DFT results

[PET-OMat-S (machine-learned potential)] 2H-Si (10-10), 6.6 Å film, hydrogen-capped: surface formation energy with respect to the bulk and H2 molecules = 0.078 J/m²